Calculated properties

C8H12N6NiO6 in P21/c | r2SCAN+rVV10 | m*_h (4° off [101]): 20 mₑ